Within rSCAN, α-sodium iridate (remark: doubtful: it includes the strain energy of another functional's geometry) is found to have an energy of formation of -1.41 eV/atom.
As measured, PbTiO3 (macedonite, P4mm) has a formation enthalpy of -1198.7 kJ/mol (298.15 K). orthorhombic PTO (Amm2, no. 38) was studied in TPSS (remark: doubtful: it includes the strain energy of another functional's geometry), where its energy of formation equals -2.37 eV/atom.
Within MACE-MPA-0 (machine-learned potential), Ca4SnAs (I4mm) is found to have an energy of formation of -0.73 eV/atom.
cubic Sb<sub>2</sub>Sn<sub>2</sub>O<sub>7</sub> (Fd-3m, no. 227) was studied in r2SCAN+D3(BJ)-ATM, where its energy of formation equals -1.49 eV/atom.
trigonal NbTaCN (P3m1, no. 156) was studied in PET-MAD-S 1.6 (machine-learned potential), where its energy of formation equals -0.57 eV/atom.
Within PET-MAD-S 1.6 (machine-learned potential), trigonal Pb<sub>6</sub>GaAlZr<sub>10</sub> (P-31m, no. 162) is found to have an energy of formation of -0.50 eV/atom.
hexagonal strontium digallide (P6/mmm, no. 191) was studied in DFT-r2SCAN, where its energy of formation equals -0.61 eV/atom.
CdCrTe2 (Cm) was studied in PET-OMat-S (machine-learned potential) (remark: not the ground state; doubtful), where its energy of formation equals -0.14 eV/atom.
MgAl2HfO6 (P4/mmm) was studied in MACE-MPA-0+D3(BJ) (machine-learned potential), where its energy of formation equals -2.88 eV/atom.
In the lab, SnO2 (P42/mnm) shows a formation enthalpy of -577.6 kJ/mol (298 K). Within DFT-PBEsol, trigonal tin dioxide (P3<sub>2</sub>21, no. 154) (remark: doubtful: it includes the strain energy of another functional's geometry) is found to have an energy of formation of -1.36 eV/atom.
tetragonal ordered Ga<sub>0.8</sub>Al<sub>0.2</sub>Sb (I-4, no. 82) was studied in PET-MAD-S 1.6 (machine-learned potential), where its energy of formation equals -0.24 eV/atom.
Within PET-OMat-S (machine-learned potential), ThBi (Pm-3m) is found to have an energy of formation of -0.50 eV/atom.